Q: What does r2SCAN+rVV10 give for amorphous Si–Mg–O–N (23.2 at.% Si, 18.2 at.% Mg, 46.2 at.% O and 12.3 at.% N) (remark: a learned potential made the glass; this method failed its lab check; its conductivities tend to be low)?
A: The Allen-Feldman thermal conductivity at 300 K is 1.14 W/(m K) and the thermal diffusivity at 300 K is 0.512 mm²/s.

Task: estimate the r2SCAN+rVV10 result for amorphous GeAsTeSe (atomic ratio Ge:As:Te:Se = 21:26:43:10) (remark: a learned potential made the glass).
Answer: harmonic heat capacity (500 K) 0.252 J/(g K) and harmonic heat capacity (600 K) 0.253 J/(g K)

Q: What does r2SCAN with HSE06's shift give for amorphous Zr–La–Al–O (13.8 at.% Zr, 12.7 at.% La, 10.8 at.% Al and 62.8 at.% O) (remark: a learned potential made the glass)?
A: The calculated Tauc gap is 5.363 eV and the refractive index at 633 nm is 2.014.

Q: What does r2SCAN+rVV10 give for amorphous Zn–Sn–In–O (17 at.% Zn, 14.9 at.% Sn, 8.5 at.% In and 59.6 at.% O) (remark: a learned potential made the glass; this method failed its lab check; its conductivities tend to be low)?
A: The Allen-Feldman thermal conductivity (600 K) is 0.902 W/(m K).